Simulation summary

Within PBEsol, Al3Ni4Nb2Ge3 (space group #139) (at 10 GPa) is found to have a min. optical phonon freq. at Γ (imag. as negative) of 101.2 cm^-1.

In2CuAgSe2S2 (space group #1) was studied in LDA, where its volume equals 23 Å^3/atom.

Ruddlesden–Popper Sr3Ti2O7 (space group I4/mmm) (+2.25% shear strain between [100] and [001]) was studied in r²SCAN, where its static ε_r equals 125. Experimentally, unstrained Sr3Ti2O7 (I4/mmm) has a static permittivity of 57.9 (ceramic, at 2.5 GHz).

Ge4SSeTe2 (space group #166) (at 1.5 GPa) was studied in r²SCAN (remark: without LO-TO splitting), where its top zone-centre optical mode equals 215 cm^-1.

Ba2Al2Se5 (space group P-3m1) was studied in vdW-DF3-opt1, where its B_0 equals 44 GPa.

titanium monosulphide (space group #187) (+0.75% shear strain between [1-100] and [0001]) was studied in r²SCAN, where its mean nearest-neighbour (NN) spacing equals 2.468 Å, its shortest S–neighbor distance in the first coordination shell equals 2.468 Å and its maximum first-shell S–neighbour separation r_max equals 2.486 Å.

Within r²SCAN, In2B3P5 (space group #44) (on the lattice of Ga2B3P5) is found to have a DOS within ~0.2 eV of E_F of 0.049 states/eV per atom.

GaSb3Se4Te2 (space group #160) was studied in rev-vdW-DF2, where its DOS within ~0.2 eV of E_F equals 0.095 states/eV per atom.

Within HSE06, Ga3ZnZr3Ge2 (space group #189) is found to have a DOS within ~0.2 eV of E_F of 0.412 states/eV per atom.

Within optB86b-vdW, Zn3STeSe (space group #9) (remark: doubtful: it includes the strain energy of another functional's geometry) is found to have a formation energy of -0.6 eV per atom.

Within r²SCAN, In2AlGaSbAs3 (space group #25) (remark: doubtful) is found to have a directionally averaged hole effective mass (harmonic mean) of 0.104 m_0.

Within HISS, Al2CuAg (space group #160) is found to have a DOS within ~0.2 eV of E_F of 0.297 states/eV per atom.

Within PBEsol, AuPdTi (space group #107) (remark: without LO-TO splitting) is found to have a top zone-centre optical mode of 218 cm^-1.

Within r²SCAN, Ga2In2S5Se (space group #5) (-1.5% uniaxial strain along [100]) is found to have a min. optical phonon freq. at Γ (imag. as negative) of 58.53 cm^-1.

Pd2InCa (space group #123) was studied in PBEsol, where its DOS within ~0.4 eV of E_F equals 0.353 states/eV per atom, its highest phonon frequency at q = 0 for the cell used in the calculation equals 260.1 cm^-1 and its ΔE_mix vs. Pm-3m CaPd and Pm-3m InPd equals -56.66 meV atom⁻¹.

Within SevenNet-l3i5 (machine-learned potential), Zn2Cd3Se4Te (space group #44) is found to have a Voigt–Reuss–Hill shear modulus of 16.02 GPa, a Young's modulus (Voigt–Reuss–Hill average) of 43.03 GPa, a Poisson's ratio from the Hill-averaged bulk and shear moduli of 0.343, a longitudinal sound velocity v_l (polycrystalline) of 3.541 km/s, a polycrystalline transverse sound velocity of 1.731 km/s and a Θ_D (elastic) of 189.9 K.